Simulation summary

- InGa3As2P2 [Pmm2]: DFT-LDA (remark: doubtful: it includes the strain energy of another functional's geometry) ΔH_f -0.30 eV atom⁻¹
- Pb₇S₂SeTe₄ [R3m]: r2SCAN meta-GGA ΔH_f -0.56 eV atom⁻¹
- CaO₄ [C2/c]: SevenNet-l3i5 (machine-learned potential) (remark: doubtful: it relaxed to a cell whose proportions differ from the given one's by over 8%) ΔH_f -1.06 eV atom⁻¹
- HfNbCoSi₂ [C2/m]: DFT (PBEsol) ΔH_f -0.84 eV atom⁻¹
- Nb₂Fe₃ [I4/mmm]: PET-OMat-S (machine-learned potential) ΔH_f -0.02 eV atom⁻¹
- NbPt2Se3Te3 [Cm]: rev-vdW-DF2 ΔH_f -0.36 eV atom⁻¹
- MgBeZn₄S₆ [Cm]: DFT (PBEsol) ΔH_f -0.94 eV atom⁻¹
- RhSn₂ [Fm3̄m]: BEEF-vdW (remark: doubtful: it includes the strain energy of another functional's geometry) ΔH_f -0.35 eV atom⁻¹
- K₂MgGeS₄ [I4̄2m]: BLYP+D3 ΔH_f -1.40 eV atom⁻¹
- rock-salt PuSb: DFT-LDA ΔH_f -0.53 eV atom⁻¹; vs experiment: formation enthalpy -150 kJ/mol (298 K)
- Hf₂SnS₄Te₂ [P3m1]: r2SCAN+D3(BJ) ΔH_f -1.18 eV atom⁻¹
- CsNa2As [Pmmn]: DFT (PBEsol) ΔH_f -0.37 eV atom⁻¹
- BaLuAgS₂Te [Cmcm]: N12 (remark: doubtful: it includes the strain energy of another functional's geometry) ΔH_f -1.29 eV atom⁻¹
- Ti2Mn3Au [P63/mmc]: r2SCAN meta-GGA ΔH_f 0.00 eV atom⁻¹
- BeHgSi₂As₄ [I4̄]: SCAN (remark: doubtful: it includes the strain energy of another functional's geometry) ΔH_f -0.13 eV atom⁻¹
- YSi₂ [Fm3̄m]: r2SCAN+SOC ΔH_f 0.22 eV atom⁻¹
- Mg₂CdZnTe₄ [Cm]: vdW-DF-cx ΔH_f -0.57 eV atom⁻¹
- ordered Si₀.₅Sn₀.₅ [P6₃mc]: DFT-LDA ΔH_f 0.15 eV atom⁻¹
- Y2CoIr2Pd [C2/m]: r2SCAN meta-GGA (remark: not the ground state) ΔH_f -0.72 eV atom⁻¹
- BaHgSn [P63/mmc]: SG4 ΔH_f -0.65 eV atom⁻¹
- RhNiSi₃Ge [P2/m]: optPBE-vdW (remark: doubtful: it includes the strain energy of another functional's geometry) ΔH_f -0.23 eV atom⁻¹
- In₂Au₄SbAs [I4/mmm]: r2SCAN meta-GGA ΔH_f -0.08 eV atom⁻¹
- CsRbPdSe₂ [C2/m], C2/m-ordered, unlike-pair fraction 36%: r2SCAN+SOC (remark: doubtful: it includes the strain energy of another functional's geometry) ΔH_f -1.05 eV atom⁻¹
- AgSnCl₃ [P1]: MACE-MPA-0 (machine-learned potential) ΔH_f -0.91 eV atom⁻¹
- Rb₂NbCl₆ [Fm3̄m]: DFT-LDA (remark: doubtful: it includes the strain energy of another functional's geometry) ΔH_f -1.83 eV atom⁻¹; vs experiment: formation enthalpy -1619 kJ/mol, or -1.864 eV/atom
- SnSe2 [Fd-3m]: r2SCAN meta-GGA ΔH_f -0.42 eV atom⁻¹; vs experiment: SnSe2 (P-3m1): formation enthalpy -124.7 kJ/mol (298 K)
- FePt₂ [I4₁/amd]: OFR2 (remark: not the ground state; doubtful: it includes the strain energy of another functional's geometry) ΔH_f -0.17 eV atom⁻¹
- Cd₅Hg₂Te₇ [R3m]: HSE06 hybrid DFT ΔH_f -0.50 eV atom⁻¹
- Hg3Bi3Te5Se [Cm]: PET-OMAD-S (machine-learned potential) ΔH_f -0.18 eV atom⁻¹
- Fe₃Pd [Immm]: PET-OMat-S (machine-learned potential) ΔH_f 0.06 eV atom⁻¹
- ordered Bi₂Se₀.₅S₀.₅ [P3̄m1]: r2SCAN+rVV10 ΔH_f -0.19 eV atom⁻¹
- NiPd₄Se [C2/m]: DFT (PBEsol) ΔH_f -0.04 eV atom⁻¹